| Compound | Symmetry | Case | Functional | Density of states within about 0.2 eV of the Fermi level [states/eV per atom] | Mean Fermi velocity [10⁵ m/s] |
|---|---|---|---|---|---|
| TaRu2Sb | P4/mmm | constrained to the HfRu2Sb lattice | MS2 | 0.964 | 3.425 |